Computed values

At the r2SCAN on HSE06 geometries level, a Cr dopant on an Al site in aluminium nitride (AlN) (charge 0, spin 3/2, about Cs symmetry, nucleus: Al with 4 N at 1.85 to 1.90 Å, 3.15 Å from the atom with the most spin, mean of 2 alike) shows a ²⁷Al CQ of 1.92 MHz and an integrated spin magnetization in the atom's Voronoi volume of 0.015 electrons. At the r2SCAN on HSE06 geometries level, C on O's site next to Zr on Al's site in alpha-Al2O3 (space group R-3c) (charge 0, spin 1/2, about C1 symmetry, nucleus: Al with 5 O at 1.83 to 2.07 Å and 1 C at 1.94 Å, 1.94 Å from the atom with the most spin) shows a ²⁷Al CQ of -11.6 MHz and an integrated spin magnetization in the atom's Voronoi volume of 0.005 electrons.